[optB88-vdW//rev-vdW-DF2] Mo(N(CH3)2)3 adsorbed on Mo(321) precovered with 7.2 C per nm², 1.67 nm² cell (remark: the same calculation in rev-vdW-DF2 missed its lab check on clean surfaces; the surface itself rearranges): energy of formation from Mo(s), CH₄(g), NH₃(g) and H₂(g) = 1.91 eV, coverage-induced change in adsorption energy from the clean surface (positive if weaker) = -0.52 eV
[r2SCAN-D4/SMD//B3LYP-D4] the aqueous cleavage of the Hf-O bond of Hf(OH)3-OHf(OH)3 (a cluster model of HfO2) by HF, 2 further explicit waters, etchant at 1 mol/L, a path on which the metal first binds the new group (remark: this method missed its lab check; the change with temperature is unreliable; the metal has fewer neighbors than in many solids, so may react far more easily than its film; the metal may hold too few waters; ωB97M-V's barriers on metals are below measured ones; forms with a further bridge, which can be much lower, were left out): log10 of the per-bond transition state theory rate in s⁻¹ at 80 °C in 1 M etchant = 5.9
[transition-state theory on rev-vdW-DF2//r2SCAN+rVV10] clean (101) surface of anatase TiO₂, ligand transfer O* + CF4 → O-CF3* + F*, which hands F to a top Ti atom (originally bonded to 5 O), A = 1.55 nm² per surface cell (remark: not checked against measurements): base-10 logarithm of the forward rate per unoccupied site in s⁻¹, from the gas at 1 Torr, 150 °C = -22.6, base-10 logarithm of the forward rate per unoccupied site in s⁻¹, from the gas at 1 Torr, 250 °C = -17.8, base-10 logarithm of the forward rate per unoccupied site in s⁻¹, from the gas at 1 Torr, 350 °C = -14.5, log10 k (k in s⁻¹) at 150 °C, starting from the adsorbed state = -14.2, log10 k (k in s⁻¹) at 250 °C, starting from the adsorbed state = -9.2, log10 k (k in s⁻¹) at 350 °C, starting from the adsorbed state = -5.7
[LAK on r2SCAN geometries] amorphous InGaZnO₄ generated with a cooling rate of 3 K/ps, Ga atom (bonded to 5 O; 3.23 Å from the defect) at interstitial H (charge -1; as a hydroxyl; nearest metals Ga at 2.4 Å, Ga at 2.4 Å, Zn at 2.6 Å, Ga at 3.2 Å and Ga at 3.3 Å) (remark: such values missed their lab check; a learned potential made the glass; it may ionize in a larger cell; metals trap two of the electrons, and in HSE06 such forms are almost never as stable as charge +1; the sign means little, as η is near 1): gallium-71 quadrupolar coupling C_Q = -15.4 MHz